First-principles data

α-Al2O3 (0001) (hydroxylated, bridging OH: 15.3 nm⁻²), surface O atom (bonded to 2 Al, and to Hf of the adsorbate; accepting an H bond from O; level with the adsorbate-free surface's top heavy atom) beside the adsorbed product of the step O-H* + Hf(NEtMe)4 → O-Hf(NEtMe)3* + HNEtMe, coverage 0.73 per nm² | HSE06 ΔSCF on r²SCAN+rVV10 geometries (remark: its lab check passed, but had no case like this; the product may have lower forms) | BE(O 1s) relative to E_vac of the surface prior to adsorption (single-line experimental calibration): 533.27 eV | O 1s core-level shift with respect to the substrate line: -0.88 eV
amorphous InGaZnO4, O atom (bonded to 1 In, 1 Ga and 1 Zn; 3.44 Å from the defect) at an O vacancy (charge +2; the missing O was bonded to 2 In and 2 Zn; nearest metals Zn at 2.2 Å, In at 2.3 Å, In at 2.4 Å, Zn at 2.5 Å and Zn at 3.4 Å) | DFT (r2SCAN) (remark: not checked against measurements; a learned potential made the glass; without the cell's charged background, about 0.2 eV higher per unit of positive charge; with the core hole its sign may differ) | O 1s binding energy shift without final-state effects, relative to the O average in the defect-free film: -0.09 eV | O 1s binding energy shift without final-state effects, relative to the same atom in the absence of the defect: 0.24 eV